We ran DFT-PBEsol on Cd2Ge3O8 [C2/m, monoclinic] (+2.4% uniaxial strain along [100], other dimensions held) (remark: doubtful) and found that its hole conductivity effective mass (directional harmonic mean) is 1.830 m0.

When WAs2 (tungsten diarsenide) [C2/m, monoclinic] is calculated with vdW-DF-C09, the density of states within about 0.2 eV of the Fermi energy is 0.436 states/eV per atom.

When La2SiBr2 [R-3m, rhombohedral] is calculated with r2SCAN+rVV10, the ΔHf is -1.76 eV atom⁻¹.

When Ni4Pt3 [Imm2] is calculated with PET-OMat-S (machine-learned potential), the isotropic shear modulus μ (Hill approximation) is 77.74 GPa, the VRH-averaged elastic modulus E is 208.0 GPa, the Poisson's ratio (Hill) is 0.338, the vL (polycrystal) is 4.610 km s⁻¹, the polycrystalline transverse sound velocity is 2.282 km s⁻¹ and the θD from the mean sound velocity is 324.1 K.

When Co3CuMg2 [P3m1, trigonal] (at 4.5 GPa) is calculated with GAM, the atomic volume is 13.3 A^3/atom.

We ran DFT-PBEsol on MoReIrGe [F-43m] (on the lattice of MoMnIrGe) and found that its C44 is 51.24 GPa and its Poisson's ratio (Hill) is 0.467.

When Au2InBi [P4/mmm, tetragonal] (-2.25% uniaxial strain along [100]) is calculated with WC, the density of states within about 0.2 eV of the Fermi energy is 0.440 states/eV per atom.

When ZrNbAg6 [Amm2, orthorhombic] is calculated with PET-MAD-S 1.6 (machine-learned potential), the ΔHf is 0.19 eV atom⁻¹.

When InNi4 [Immm, orthorhombic] (spins alternating (110) planes) is calculated with DFT-PBEsol, the net spin moment is 0.00 μB/atom.

We ran DFT-PBEsol on SrCaTi4O10 [P1] and found that its atomic volume is 12.9 A^3/atom.

When Cs2UO2Cl4 (cesium uranyl chloride) [C2/m, monoclinic] (+1.5% biaxial strain in the (001) plane) is calculated with SevenNet-0+D3(BJ) (machine-learned potential), the strain energy Es is 0.873 meV/atom and the half-trace of the in-plane stress tensor (compression negative) is 0.308 GPa.

We ran DFT-PBEsol on Ba3Y2MoO9 [P-3m1, trigonal] (remark: doubtful) and found that its average electron effective mass is 0.89 m0.